DFT results

two-component LDA gives triclinic FeAsO$_{4}$ (space group #2) a defect-free positron lifetime τ$_{bulk}$ of 218 ps.